r²SCAN gives Li on Al's site in Al7BN8 (Cm) (an ordered alloy, on the 4b site with 4 N neighbours at a mean 1.90 Å) (remark: this charge state isn't settled) a distance between Li and its nearest neighbor N in the -2 charge state of 1.94 Å and an off-center displacement of Li (charge state -2) of 0.09 Å.
PBE0-D3(BJ)//ωB97X-D3(BJ) gives the gas-phase abstraction Ir(cod)Cp + CH3 → Ir(cyclo[CH2CH2CHCHCH2CHCHCH])Cp + CH4 (cod: 1,5-cyclooctadiene) (remark: the same calculation in ωB97M-V missed its lab check on activation energies) a ΔH‡(298 K) relative to separated reactants on the doublet surface of 19.9 kJ/mol.
DFT-LDA gives polar orthorhombic (Pca21) HfO2 with Sr on 3.12% of the cation sites and compensating vacancies on 1.56% of the O sites ((001) film at +2% biaxial strain, one quasi-random Hf31SrO63 cell, uniform polarization reversal with oxygen crossing the cation planes, through Pbcm) (remark: the same calculation in r2SCAN+rVV10 missed its lab check; real films switch at far lower fields) an Ec,int from the path's maximum slope, forward direction of 17.5 MV/cm and a backward-switching intrinsic Ec, from the steepest gradient of the energy–polarization path of 17.4 MV/cm.
r2SCAN on HSE06 geometries gives Mo on Zn's site in wurtzite ZnO (P63mc) (charge +3, spin 1/2, about Cs symmetry, nucleus: O with 1 Mo at 1.86 Å and 3 Zn at 2.10 to 2.20 Å, 1.86 Å from the atom with the most spin, mean of 2 alike) (remark: in a test radical the isotropic part was over 25% off the all-electron value) a ¹⁷O isotropic hyperfine coupling constant of -6.29 MHz and an anisotropic part b of the ¹⁷O hyperfine interaction (A∥ = a_iso + 2b) of -9.06 MHz.
rev-vdW-DF2 with HSE06 band edges predicts that interstitial Pd in HfZrO4 (P21) (an ordered alloy, with the pure elements as reservoirs) (remark: a lower state may be missing; not checked against measurements) has a formation energy for EF in the middle of the band gap of 5.14 eV and a lowest-formation-energy charge state at midgap of 0.00 e.
r2SCAN with half a core hole gives an O atom (neighbours Ga at 1.87 Å (which has 4 O), Zn at 1.95 Å (4 O), Zn at 2.01 Å (5 O), Zn at 2.43 Å (5 O)) in a-InGaZnO4 model prepared by cooling at 270 K/ps (defect-free, quenched sample 6, 1 eV broadening, energy scale calibrated to ZnO's measured peak) (remark: such values missed their lab check; a learned potential made the glass) an O K-edge XANES onset energy at σ = 0.25 Mb of 532.16 eV, a centroid energy of the O K-edge absorption spectrum between 528 and 548 eV of 538.68 eV and a position of the only O K-edge absorption peak of 535.3 eV.
r²SCAN gives an O atom (neighbours Ga at 1.87 Å (which has 4 O), Zn at 1.96 Å (4 O), Zn at 2.03 Å (4 O), Zn at 2.12 Å (4 O); 2.69 Å from the defect) at an O vacancy (charge +2; the missing O was bonded to 1 Ga and 2 Zn; nearest metals Zn at 2.3 Å, Zn at 2.6 Å, Ga at 2.9 Å, Zn at 3.1 Å and Zn at 3.1 Å) in non-crystalline Ga-Zn oxide of metal composition Ga:Zn = 1:2 (remark: not checked against measurements; a learned potential made the glass; without the cell's charged background, about 0.2 eV higher per unit of positive charge; with the core hole its sign may differ) an initial-state O 1s core-level shift (CLS) from the mean O binding energy in the defect-free film of 0.73 eV and an initial-state oxygen 1s core-electron binding energy minus that of the same atom without the defect of 0.44 eV.
RPBE on r2SCAN geometries predicts that the recoil ejection of GeBr2 from the surface of clean Ge(100)-p(2×2) buckled-dimer surface after addition of 12.5 Br atoms per nm² (kick along the outward normal to the group GeBr2 as a whole, which has 2 Ge-Ge bonds to the surface and whose Ge lies 1.57 Å below the highest atom, 1.28 nm² cell at 0 K) (remark: the same calculation in r2SCAN missed its lab check on differences between elements' cohesive energies) has a rigid separation energy of neutral GeBr2 from the surface (no atoms relaxed) of 1.03 eV.
GGA-PBEsol gives the band of the Al-O stretch of O bonded to Al and Mo (mixed with the Mo-O stretch of O bonded to Al and Mo; the lower in wavenumber of 2 such; one mode per cell) at the reacting site after the step MoO2Cl2 → MoO2Cl* + Cl* on bare Al(111) surface (1.1 nm² cell) (remark: not checked against measurements; the product may have lower forms) an IIR per cell (E ⊥ surface) of 0.1 km/mol.
r2SCAN+rVV10 on rev-vdW-DF2 geometries gives an ordered monolayer of the phosphonic acid C6H7O3P (R-PO(OH)2 → RPO3H* + ½ H2, R = phenyl) on clean β-Mo2N(001) (3.69 molecules per nm², 2 per cell) (remark: not checked against measurements; r2SCAN+rVV10's magnetism here may be an artefact) a surface work function prior to functionalisation of 3.80 eV.
r2SCAN on HSE06 geometries gives Zr on Al's site next to a vacancy of N in wurtzite AlN (P63mc) (charge 0, spin 1, about Cs symmetry, nucleus: Al with 3 N at 1.90 to 1.92 Å, 2.93 Å from the atom with the most spin, mean of 2 alike) (remark: the isotropic part lacks core polarization) an isotropic component of the aluminum-27 hyperfine interaction of 83.1 MHz and a b(²⁷Al) = (A∥ − A_iso)/2 of 7.73 MHz.
HSE06 on r2SCAN geometries gives an O atom (bonded to 1 Ga and 3 Zn; 3.99 Å from the defect) at an O vacancy (charge 0; the missing O was bonded to 1 In and 2 Ga; nearest metals Ga at 1.8 Å, In at 1.8 Å, Ga at 2.8 Å, Ga at 3.3 Å and Zn at 3.3 Å) in non-crystalline In–Ga–Zn oxide with [In]:[Ga]:[Zn] = 1:3:2 (remark: such values missed their lab check; a learned potential made the glass) an electric quadrupole coupling constant C_Q of the O-17 nucleus of 3.11 MHz.
r2SCAN+rVV10 predicts that the Ti cluster of 5 atoms on β-Si3N4(10-10) carrying 4.5 NH2/nm² and 4.5 NH/nm² (remark: this method missed its lab check; reactions weren't searched for, so a lower one may exist) has a relative energy of the surface-bond-cleaving geometry versus the lowest-lying intact geometry of -4.42 eV.
r²SCAN gives interstitial N in NbC (Fm-3m) (most stable site, N next to 1 C) a lowest of the three local vibrational mode energies of N (host atoms fixed) of 81 meV, an energy quantum of the second-highest of the three localised nitrogen vibrations with the host held fixed of 81 meV and a vibrational quantum hν of N in a rigid host (stiffest of three modes) of 116 meV.
r2SCAN+rVV10 gives the band of the bend of SH bonded to Hf (one mode per cell) at the reacting site after the step O-HfI3* + H2S → O-HfI2(SH)* + HI (earlier: HfI4 binds at O-H and loses I as HI) on SiO2(101) (α-cristobalite, 4.9 single silanols/nm²) (1.6 nm² cell) (remark: not checked against measurements; the product may have lower forms) an IIR per cell (E ⊥ surface) of 0.9 km/mol.
binary-encounter-Bethe (BEB) theory on G0W0 levels//ωB97X-D3(BJ) gives gaseous AsH2(SiH3) (name: (silyl)arsine) (remark: not checked against measurements) an energy of the electron-impact ionisation cross-section maximum of 56 eV.